Calculated properties

Task: estimate the DFT-r2SCAN result for hexagonal Mg5Zn3 (P63/mcm, hexagonal).
Answer: average QTAIM charge of Mg 1.44 e and average QTAIM charge of Zn -2.39 e

Task: estimate the r2SCAN+rVV10 result for tetragonal Ag4GaTe5 (I4/m, tetragonal).
Answer: ε_2^inter(3 eV) 7.5 and ε_2^inter(5 eV) 6.6

Q: What does DFT-r2SCAN give for GaPO3Se (P1)?
A: The first-neighbor distance r(P–O) is 1.53 angstrom, the first-neighbor distance r(Ga–O) is 1.84 angstrom and the first-neighbor distance r(P–Se) is 2.21 angstrom.

Q: What does DFT-r2SCAN give for HfCu8Au3 (R3m)?
A: The ħω_p is 2.93 eV, the root-mean-square Fermi velocity is 3.73 ×10⁵ m/s, the λ × ρ_0 is 23.8 ×10⁻¹⁶ Ω m², the minimum unscreened plasma frequency is 2.80 eV, the maximum plasma frequency is 3.18 eV and the resistivity–mean free path product along the best axis is 20.9 ×10⁻¹⁶ Ω m².